Computed values

Formula  Symmetry  Theory  Remark  Total magnetic moment per atom [Bohr magnetons per atom]
KGaTe2  I4/mcm  DFT-r2SCAN  -  0.00
Ba₃Cr₂O₈  R3̄m, rhombohedral  DFT-r2SCAN  the magnetic order is undecided  0.00
CuAl2-type Ta₂Ni  -  DFT-r2SCAN  -  0.00
LuOs₂Si₂  I4/mmm, tetragonal  DFT-r2SCAN  -  0.00
MoSb₁₄O₂₄  P1, triclinic  DFT-HSE06  -  0.00
CrZn₅  Cmmm, orthorhombic  DFT-r2SCAN  -  0.00
Al2(CN2)3  R-3c  DFT-r2SCAN  -  0.00
BaPdSn  P2₁/c, monoclinic  DFT-r2SCAN  -  0.00
NaNi(SO₄)F  C2/c, monoclinic  r2SCAN+U  -  0.00
Sr₂GaGeP  Cmc2₁, orthorhombic  r2SCAN+rVV10  -  0.00
MoSb2O6  P-1  r2SCAN+rVV10  -  0.00
Mn4Ir7Ge6  Im-3m  DFT-r2SCAN  the magnetic order is undecided  1.09
BiTiNbO₆  Pna2₁, orthorhombic  HSEsol  -  0.00
Nd₃CuO  Cmcm, orthorhombic  DFT-r2SCAN  4f moments left out  0.05
Sm₃AuO₆  P1̄, triclinic  DFT-r2SCAN  4f moments left out  0.00
ScV₁₅O₂₄  P1, triclinic  r2SCAN+U  -  0.00